DFT results

Within HSE06+BSE, hexagonal GeO6PbTe (P-6c2) is found to have a n_BSE(589 nm) of 2.175.

monoclinic Pb4S6SeSn3 (Cm) (+1% [010] uniaxial strain) was studied in HSE06, where its computed VBM–CBM gap equals 0.46 eV.

La4PtSe3 (Cmmm) (+0.5% uniaxial strain along [010]) was studied in PET-OMAD-S (machine-learned potential), where its strain energy equals 0.184 meV per atom and its uniaxial stress (+ tensile, − compressive) equals 0.437 GPa.

triclinic Hf3Rh4Si4Ti (P-1) was studied in r²SCAN, where its E_form equals -1.09 eV atom⁻¹.

Within HSE06, tetragonal Co2Si3W (P-4m2) ((001) plane strained biaxially by +1.6%) is found to have a computed VBM–CBM gap of 0.77 eV.

Within SevenNet-0 (machine-learned potential), hexagonal Al3CoSi2Y3 (P-62m) is found to have a cell volume per atom of 19.1 Å³ per atom.

Within HSE06, tetragonal Ba5In8La2Sr (I4/mmm) ((100) plane strained biaxially by +1%) is found to have a mean density of states in a window of roughly ±0.4 eV centred on EF of 0.542 states/eV per atom, a strain energy of 1.623 meV per atom and an avg. in-plane stress (+ = tension) of 0.704 GPa.

TiV2Mo (Immm) was studied in HSE06, where its mean density of states in a window of roughly ±0.2 eV centred on EF equals 0.960 states/eV per atom and its average vF equals 3.746 10⁵ m/s.